First-principles data

r²SCAN+rVV10 gives the reaction O-Hf(NEtMe)3* + H2O2 → O-Hf(NEtMe)2(OOH)* + HNEtMe (co-reactant's ligand exchange; following O-H* + Hf(NEtMe)4 → O-Hf(NEtMe)3* + HNEtMe; the grafted Hf is bonded to one O and one OH of the surface) on α-cristobalite SiO2(101) with 4.9 single silanols per nm² (1.63 nm² cell) (remark: this method missed its lab check on barriers; a barrierless path may exist) an activation barrier relative to the adsorbed state of 0.11 eV, an apparent barrier referenced to separated reactants of -0.69 eV, an E_a,rev (from adsorbed products) of 0.66 eV and an overall kinetic barrier for reaction and desorption (largest cumulative climb between any state and a later one) of 0.75 eV.